When the (110) facet of Fe₂Si (diiron silicide) [P4/mmm, #123] (7.8 Å film) is calculated with r2SCAN (remark: doubtful), the net spin moment is 1.2 μB per atom.
We ran HSE06 on CdK₂O₂(010) [Pbcn, #60] (6.1 Å film) and found that its surface energy is 0.6 J/m2.
Experimentally, InAs (sphalerite, F-43m) has a band gap of 0.36 eV (at Γ). We ran HSE12s+SOC on InAs (indium arsenide) [P4₂/mnm, #136] and found that its computed band gap is 0.4 eV.
We ran LDA on SnRuCa(100) [P4/nmm, #129] (13.5 Å film) (remark: doubtful: it includes the strain energy of another functional's geometry) and found that its surface energy is 1.4 J/m2.
We ran r2SCAN on a substitutional hafnium impurity at the niobium site in Al₁₁NbTi₄ [P4mm, #99] (1 in 4) and found that its electronic DOS in a window of about ±0.4 eV centered on the Fermi energy is 0.403 states/eV per atom.
When Al₃NiRh₂(110) [P4/mmm, #123] (6.3 Å film) is calculated with r2SCAN, the average nearest-neighbor distance is 2.494 Å, the separation of the film's two opposite outermost atomic planes is 4.315 Å and the shortest interatomic distance is 2.395 Å.
We ran HSE06 on GaSc₂YN₄ [Pm, #6] and found that its computed largest Eg near the Fermi energy is 2.866 eV and its computed electronic gap between occupied and empty levels is 2.866 eV.
When Zn₂Au₄Ce(100) [I4/mmm, #139] (10.4 Å film) is calculated with r2SCAN (remark: doubtful: it includes the strain energy of another functional's geometry), the surface energy is 1.1 J/m2.
When RhMgSb(110) [F4̄3m, #216] (13.1 Å film) is calculated with HSE06 (remark: doubtful: it includes the strain energy of another functional's geometry), the surface energy is 1.0 J/m2.
We ran rVV10 on Ni2Se3S [C2/m] (remark: without LO-TO splitting) and found that its highest-frequency Γ mode without LO–TO splitting is 290 cm⁻¹.
We ran PBEsol on Ni₂CaP₄(100) [Fddd, #70] (6.4 Å film) and found that its electronic DOS in a window of about ±0.2 eV centered on the Fermi energy is 0.505 states/eV per atom.
When CoFeMn₂ [Pmm2, #25] is calculated with HISS, the electronic DOS in a window of about ±0.4 eV centered on the Fermi energy is 0.640 states/eV per atom.
When the (010) surface of Mg2CdSe3 [Cc] (19.0 Å film) is calculated with HSE06, the computed minimum vertical band gap is 2.988 eV.
When ordered Ti₀.₅Zr₀.₅S₂ [C2/c, #15] is calculated with HSE06+D3, the strong-absorption edge at α = 10 × 10⁴ cm⁻¹ is 1.906 eV, the reflectance at 589 nm is 33.37 %, the refractive index at 589 nm is 3.559, the Im(ñ) at 589 nm is 0.762, the refractive index at 193 nm is 2.153 and the Im(ñ) at 193 nm is 1.668.
When the (101) facet of PdSe (palladium(II) selenide) [P4₂/mmc, #131] (9.5 Å film) is calculated with HSE06 (remark: doubtful: it includes the strain energy of another functional's geometry), the surface energy is 0.6 J/m2.
When Al substituting for Fe (next to 4 Fe and 8 Mn) in Mn5Fe3 [Cmmm] (1 in 12) is calculated with PBEsol (remark: doubtful), the electronic DOS in a window of about ±0.4 eV centered on the Fermi energy is 1.138 states/eV per atom, the spin polarization near EF is -7.99 %, the total magnetic moment per cell is 2.717 μ_B and the largest on-site spin moment is 1.666 μ_B.